DFT results

With r2SCAN, we obtain for the Ta-Fe-Rh-Pt compound TaFeRhPt (No. 47) a cell volume per atom of 14.4 Å^3/atom.

Calculations on the La-Al compound La$_{3}$Al$_{5}$ (No. 63) with r2SCAN yield a per-atom electron population of the occupied La(5d) states of 2.2, an occupied La 5d band centre relative to E$_{F}$ of -1.50 eV, a per-atom electron population of the occupied La(4f) states of 0.1, an occupied La 4f band centre relative to E$_{F}$ of -1.06 eV, a per-atom electron population of the occupied Al(3p) states of 2.1 and an occupied Al 3p band centre relative to E$_{F}$ of -2.02 eV.

Calculations on the Pd-Au-Zn compound Pd$_{2}$Au$_{8}$Zn (No. 12) with r2SCAN yield an ε$_{2}$ at 3 eV excluding the intraband (Drude) term of 8.5 and an ε$_{2}$ at 5 eV excluding the intraband (Drude) term of 5.1.

With r²SCAN+rVV10, we obtain for RbVS3 (Cmc21) a principal component of the electric field gradient at the rubidium site of 1.34 ×10²¹ V/m², a (V$_{xx}$ − V$_{yy}$)/V$_{zz}$ at the Rb site of 0.60, a magnitude of C$_{Q}$(Rb) of 4.32 MHz, a frequency of the uppermost Rb NQR line of 2.29 MHz, a principal component of the electric field gradient at the vanadium site of -2.53 ×10²¹ V/m² and a (V$_{xx}$ − V$_{yy}$)/V$_{zz}$ at the V site of 0.50.